Rb2MgSiTe2Se2 [P2_12_12, No. 18] by DFT-HSE06 → calculated band gap 2.72 eV
orthorhombic MgSiN2, (100)-oriented surface, slab: large by DFT-r2SCAN → adsorption energy of Cl by r2SCAN -1.64 eV, adsorption energy of OH by r2SCAN -1.50 eV, adsorption energy of Cl less that of OH by r2SCAN -0.14 eV
NiInSn [F-43m], (111) surface, slab: large by DFT-r2SCAN → adsorption energy of COOH by r2SCAN -1.03 eV, adsorption energy of HCOO by r2SCAN -1.56 eV, adsorption energy of COOH less that of HCOO by r2SCAN 0.53 eV
Cd3Si2Se6 [P-31c, No. 163] by r²SCAN+rVV10 → density 5.41 g/cm³, energy above competing phases 23 meV/atom, cohesive energy 3.30 eV/atom